Task: estimate the r2SCAN result for CaHfO [P4/nmm].
Answer: mass per unit volume 7.60 g/cm3, energy above the convex hull of competing phases 190 meV per atom, cohesive energy 5.72 eV/atom and N(E_F) 0.44 per eV per atom

Task: estimate the PBEsol+DMFT at 600 K result for TcSrO3 [Pm-3m].
Answer: magnetic-ion character at the poorer band edge in DMFT, set to 0 if gapless or if a wide band determines the gap 70 %

Task: estimate the r2SCAN result for Al4W2Si [P2/m].
Answer: mass per unit volume 8.22 g/cm3, energy above the convex hull of competing phases 28 meV per atom, cohesive energy 5.19 eV/atom and N(E_F) 0.03 per eV per atom

Task: estimate the r2SCAN+rVV10 result for RuMnLaO6 [P312].
Answer: shear modulus 54 GPa and Young's modulus 146 GPa

Task: estimate the HSE06 result for CsSc3In3(NO2)F20 [P-1].
Answer: computed band gap 5.47 eV

Q: What does r2SCAN+rVV10 give for Zr3CO4 [R-3m]?
A: The mass per unit volume is 6.28 g/cm3 and the cohesive energy is 7.64 eV/atom.

Task: estimate the PBEsol result for TiTa3O8 [Immm].
Answer: magnetic moment 0.00 μB/atom

Task: estimate the r2SCAN+U result for NFO (NiFe2O4) [Imma].
Answer: mass per unit volume 5.29 g/cm3
When NiFe2O4 (spinel, Fd-3m) is measured, the density is 5.38 g/cm³ (X-ray density).

Task: estimate the r2SCAN+rVV10 result for CdKOF [P6_3mc].
Answer: magnetic moment 0.00 μB/atom

Q: What does HSE06 give for IrBi6O12 [R-3]?
A: The average volume per atom is 14.1 Å3/atom.

Q: What does r2SCAN give for the (010) SnIr5RuScB surface [Imm2]?
A: The E_surf is 2.36 J/m².

Q: What does HSE06 give for InTlSiF6 [Fm-3m]?
A: The computed minimum direct energy gap is 4.78 eV.

Q: What does vdW-DF3-opt2 give for BiB4N4 [R-3m]?
A: The magnetic moment is 0.00 μB/atom.

Q: What does r2SCAN give for the (10-10) surface of Fe3Te [P63/mmc]?
A: The E_surf is 0.39 J/m².

Q: What does r2SCAN give for Ta5LaN4 [P6_3/mmc]?
A: The average volume per atom is 13.3 Å3/atom.

Task: estimate the r2SCAN result for Co3CrSm2Si4 [P-4m2] (remark: 4f moments left out; the magnetic order is undecided).
Answer: magnetic moment 0.26 μB/atom